{"formula": "SnFeYLa₂", "sg": "No. 123", "xc": "r2SCAN", "mean Bader basin volume (La) [Å³]": 25.2, "mean Bader basin volume (Y) [Å³]": 18.9, "mean Bader basin volume (Fe) [Å³]": 19.9, "mean Bader basin volume (Sn) [Å³]": 48.6}
{"formula": "Al₃Sr", "sg": "No. 59", "xc": "r2SCAN", "mean Bader basin volume (Sr) [Å³]": 20.8, "mean Bader basin volume (Al) [Å³]": 24.2}
{"formula": "Ga₂PdCa₂", "sg": "No. 12", "xc": "r2SCAN", "mean Bader basin volume (Ca) [Å³]": 15.2, "mean Bader basin volume (Pd) [Å³]": 27.0, "mean Bader basin volume (Ga) [Å³]": 28.0}
{"formula": "Ga₂InTi₃", "sg": "No. 123", "xc": "r2SCAN", "mean Bader basin volume (Ti) [Å³]": 12.6, "mean Bader basin volume (In) [Å³]": 23.1, "mean Bader basin volume (Ga) [Å³]": 19.4}
{"formula": "AgK₂RbO", "sg": "No. 123", "xc": "r2SCAN+rVV10", "mean Bader basin volume (Rb) [Å³]": 29.5, "mean Bader basin volume (K) [Å³]": 23.7, "mean Bader basin volume (Ag) [Å³]": 54.0, "mean Bader basin volume (O) [Å³]": 21.9}
{"formula": "Ru2TiGe", "sg": "Fm-3m", "xc": "r2SCAN", "mean Bader basin volume (Ru) [Å³]": 16.6, "mean Bader basin volume (Ti) [Å³]": 8.7, "mean Bader basin volume (Ge) [Å³]": 13.1}
{"formula": "IrCuCaO₅", "sg": "No. 2", "xc": "r2SCAN+U", "mean Bader basin volume (Ca) [Å³]": 11.6, "mean Bader basin volume (Cu) [Å³]": 10.0, "mean Bader basin volume (Ir) [Å³]": 10.7, "mean Bader basin volume (O) [Å³]": 12.5}
{"formula": "PbYCuO3", "sg": "Cmcm", "xc": "r2SCAN", "mean Bader basin volume (Pb) [Å³]": 24.0, "mean Bader basin volume (Y) [Å³]": 12.5, "mean Bader basin volume (Cu) [Å³]": 15.9, "mean Bader basin volume (O) [Å³]": 14.9}
{"formula": "K₃Rb₄CsF₈", "sg": "No. 166", "xc": "r2SCAN", "mean Bader basin volume (Cs) [Å³]": 33.4, "mean Bader basin volume (Rb) [Å³]": 26.2, "mean Bader basin volume (K) [Å³]": 20.6, "mean Bader basin volume (F) [Å³]": 18.4}
{"formula": "Ir₃ScGe₇", "sg": "No. 167", "xc": "r2SCAN", "mean Bader basin volume (Sc) [Å³]": 11.7, "mean Bader basin volume (Ir) [Å³]": 21.2, "mean Bader basin volume (Ge) [Å³]": 15.1}
{"formula": "Ga₂ZnRuSr", "sg": "No. 123", "xc": "r2SCAN", "mean Bader basin volume (Sr) [Å³]": 20.6, "mean Bader basin volume (Ru) [Å³]": 22.8, "mean Bader basin volume (Zn) [Å³]": 21.0, "mean Bader basin volume (Ga) [Å³]": 22.7}
{"formula": "Al₃Rh₂Ba₃", "sg": "No. 62", "xc": "r2SCAN", "mean Bader basin volume (Ba) [Å³]": 28.6, "mean Bader basin volume (Rh) [Å³]": 34.5, "mean Bader basin volume (Al) [Å³]": 19.4}
{"formula": "CsTl2CdF5", "sg": "Immm", "xc": "r2SCAN", "mean Bader basin volume (Cs) [Å³]": 35.3, "mean Bader basin volume (Tl) [Å³]": 29.8, "mean Bader basin volume (Cd) [Å³]": 13.6, "mean Bader basin volume (F) [Å³]": 15.3}
{"formula": "manganese gallium sulfide (MnGa₂S₄)", "sg": "No. 121", "xc": "r2SCAN", "mean Bader basin volume (Mn) [Å³]": 14.1, "mean Bader basin volume (Ga) [Å³]": 12.5, "mean Bader basin volume (S) [Å³]": 28.1}
{"formula": "CaKRbF₄", "sg": "No. 107", "xc": "r2SCAN", "mean Bader basin volume (Rb) [Å³]": 26.5, "mean Bader basin volume (K) [Å³]": 21.4, "mean Bader basin volume (Ca) [Å³]": 11.0, "mean Bader basin volume (F) [Å³]": 17.8}
{"formula": "AuCu₂SiS₄", "sg": "No. 121", "xc": "r2SCAN", "mean Bader basin volume (Cu) [Å³]": 13.2, "mean Bader basin volume (Au) [Å³]": 23.0, "mean Bader basin volume (Si) [Å³]": 6.0, "mean Bader basin volume (S) [Å³]": 23.2}
{"formula": "NiPt2", "sg": "C2/m", "xc": "r2SCAN", "mean Bader basin volume (Ni) [Å³]": 10.0, "mean Bader basin volume (Pt) [Å³]": 16.0}
{"formula": "C2H8BiGeNS4", "sg": "P21", "xc": "r2SCAN+rVV10", "mean Bader basin volume (N) [Å³]": 10.4, "mean Bader basin volume (H) [Å³]": 5.6, "mean Bader basin volume (Bi) [Å³]": 22.9, "mean Bader basin volume (Ge) [Å³]": 12.3, "mean Bader basin volume (C) [Å³]": 9.9, "mean Bader basin volume (S) [Å³]": 30.6}
{"formula": "AlGaHf₂", "sg": "No. 11", "xc": "r2SCAN", "mean Bader basin volume (Hf) [Å³]": 17.1, "mean Bader basin volume (Ga) [Å³]": 22.9, "mean Bader basin volume (Al) [Å³]": 16.8}
{"formula": "elpasolite LuKCs₂F₆", "xc": "r2SCAN", "mean Bader basin volume (Cs) [Å³]": 36.2, "mean Bader basin volume (K) [Å³]": 18.0, "mean Bader basin volume (Lu) [Å³]": 11.6, "mean Bader basin volume (F) [Å³]": 17.2}
{"formula": "CaIrGa5", "sg": "P4/mmm", "xc": "r2SCAN", "mean Bader basin volume (Ca) [Å³]": 12.5, "mean Bader basin volume (Ir) [Å³]": 23.1, "mean Bader basin volume (Ga) [Å³]": 18.4}
{"formula": "Pd₈Cr₂Si", "sg": "No. 71", "xc": "r2SCAN", "mean Bader basin volume (Cr) [Å³]": 10.9, "mean Bader basin volume (Pd) [Å³]": 16.8, "mean Bader basin volume (Si) [Å³]": 9.0}
{"formula": "Sc₄GeAsSe₂", "sg": "No. 10", "xc": "r2SCAN", "mean Bader basin volume (Sc) [Å³]": 11.3, "mean Bader basin volume (Ge) [Å³]": 30.2, "mean Bader basin volume (As) [Å³]": 30.0, "mean Bader basin volume (Se) [Å³]": 30.0}
{"formula": "In₂CuSe₂S₂", "sg": "No. 5", "xc": "r2SCAN+rVV10", "mean Bader basin volume (Cu) [Å³]": 14.0, "mean Bader basin volume (In) [Å³]": 19.6, "mean Bader basin volume (Se) [Å³]": 30.5, "mean Bader basin volume (S) [Å³]": 27.9}
{"formula": "RhNi₂Ag₂O₆", "sg": "No. 12", "xc": "r2SCAN+U", "mean Bader basin volume (Ag) [Å³]": 21.8, "mean Bader basin volume (Ni) [Å³]": 7.7, "mean Bader basin volume (Rh) [Å³]": 10.9, "mean Bader basin volume (O) [Å³]": 11.5}
{"formula": "GaIn₂Y₈", "sg": "No. 12", "xc": "r2SCAN", "mean Bader basin volume (Y) [Å³]": 23.4, "mean Bader basin volume (In) [Å³]": 44.6, "mean Bader basin volume (Ga) [Å³]": 41.6}
{"formula": "ZnBa₂SbSe₅", "sg": "No. 36", "xc": "r2SCAN+rVV10", "mean Bader basin volume (Ba) [Å³]": 26.7, "mean Bader basin volume (Zn) [Å³]": 15.0, "mean Bader basin volume (Sb) [Å³]": 20.7, "mean Bader basin volume (Se) [Å³]": 33.4}
{"formula": "NbHf₃N", "sg": "No. 221", "xc": "r2SCAN", "mean Bader basin volume (Hf) [Å³]": 16.8, "mean Bader basin volume (Nb) [Å³]": 26.0, "mean Bader basin volume (N) [Å³]": 11.5}
{"formula": "Zn₄Pt₃PdCa₂", "sg": "No. 115", "xc": "r2SCAN", "mean Bader basin volume (Ca) [Å³]": 13.7, "mean Bader basin volume (Pd) [Å³]": 20.2, "mean Bader basin volume (Pt) [Å³]": 26.6, "mean Bader basin volume (Zn) [Å³]": 14.2}
{"formula": "Cs2SiH5F", "sg": "I4mm", "xc": "r2SCAN", "mean Bader basin volume (Cs) [Å³]": 36.5, "mean Bader basin volume (Si) [Å³]": 4.1, "mean Bader basin volume (H) [Å³]": 12.0, "mean Bader basin volume (F) [Å³]": 15.6}
{"formula": "BaGa2Br6", "sg": "R3", "xc": "r2SCAN+rVV10", "mean Bader basin volume (Ba) [Å³]": 29.1, "mean Bader basin volume (Ga) [Å³]": 16.1, "mean Bader basin volume (Br) [Å³]": 41.5}
{"formula": "ThAgCsTe₃", "sg": "No. 63", "xc": "r2SCAN+rVV10", "mean Bader basin volume (Cs) [Å³]": 38.6, "mean Bader basin volume (Ag) [Å³]": 23.2, "mean Bader basin volume (Th) [Å³]": 23.6, "mean Bader basin volume (Te) [Å³]": 45.1}